DFT results

We ran PBEsol on AlAsO4 (space group P3121) (on the lattice of AlPO4) and found that its electron effective mass is 0.49 m_e.
When LiSbTe₂ (space group R3m) is calculated with PBE, the electron effective mass is 0.36 m_e.
We ran LDA on BAlN₂ (space group P4̄m2) (biaxially strained by -1.5% in the (001) plane) (remark: doubtful) and found that its electron effective mass is 0.49 m_e.
When GeSi₄C₅ (space group I4̄) (under uniaxial strain of -1% in the [110] direction) is calculated with LDA, the electron effective mass is 0.29 m_e.
When In₄Se₃S (space group P3m1) is calculated with PBE+D3(BJ), the electron effective mass is 0.09 m_e.
When Ga₄AlP₄As (space group Imm2) (biaxially strained by -0.8% in the (001) plane) is calculated with PBEsol, the electron effective mass is 0.35 m_e.
We ran TASK on Mg₂HgSeTe₂ (space group I4̄m2) and found that its electron effective mass is 0.20 m_e.
We ran LDA on Al₃PAs₂ (space group P3m1) (+4.5% [112̄0]/[0001] shear strain) and found that its electron effective mass is 0.32 m_e.
When Y₂HfTiO₇ (space group Cm) ((100) in-plane biaxial strain of +1%, no out-of-plane cell relaxation) is calculated with PBEsol (remark: doubtful: the k-points may have missed a band edge, or a crossing of bands), the electron effective mass is 4.36 m_e.
When La₂LuAlO₆ (space group C2/m) is calculated with PBEsol, the electron effective mass is 1.04 m_e.
When SnGeSiO6 (space group P2) is calculated with PBEsol, the electron effective mass is 0.49 m_e.
When CsInTi₂O₆ (space group I4̄2m) (at 4 gigapascals) is calculated with GLLB-SC, the electron effective mass is 0.51 m_e.
We ran PBEsol on Cd₄S₂TeSe (space group P1) and found that its electron effective mass is 0.07 m_e.
When Sc₂Al₂BN₅ (space group R3m) is calculated with PBE, the electron effective mass is 1.78 m_e.
When WMoO₆ (space group Pm) (biaxially strained by +1.5% in the (001) plane) is calculated with rVV10 (remark: doubtful), the electron effective mass is 1.05 m_e.
When SnGeSe₂ (space group Pmc2₁) (under uniaxial strain of +1% in the [100] direction) is calculated with rev-vdW-DF2 (remark: doubtful: the k-points may have missed a band edge, or a crossing of bands), the electron effective mass is 0.22 m_e.
We ran GLLB-SC on MgZr₂O₅ (space group Cmcm) and found that its electron effective mass is 1.90 m_e.
When WMoS₃Se (space group R3m) (biaxially strained by -3% in the (0001) plane) is calculated with rev-vdW-DF2, the electron effective mass is 0.50 m_e.
We ran GLLB-SC on HfGe₂SiO₈ (space group Cmmm) and found that its electron effective mass is 0.37 m_e.
When a 2D sheet of In₆Se₅S (uniaxially strained by +2% along a shortest lattice vector) is calculated with r2SCAN, the electron effective mass is 0.20 m_e.
We ran r2SCAN on In₃AlO₆ (space group R3) (biaxially strained by +0.5% in the (112̄0) plane) and found that its electron effective mass is 0.23 m_e.
We ran LDA on Sc₂In₂Al₃N₇ (space group R3m) and found that its electron effective mass is 0.51 m_e.
When a 2D sheet of ScBiSb₂Se₂Te₄ is calculated with PBE, the electron effective mass is 0.17 m_e.
When Cs₂CdSnBr₂Cl₄ (space group I4/mmm) is calculated with r2SCAN, the electron effective mass is 0.30 m_e.